Simulation summary

Within HSE06, Br-for-S substitution in a freestanding 1T-phase PtS₂ monolayer (remark: such sites, shapes and spins missed their lab check) is found to have a Br–Pt bond length to the nearest neighbor (q = -1) of 2.53 Å and a net atomic charge of Br from Bader analysis, charge state -1 of -0.34 e.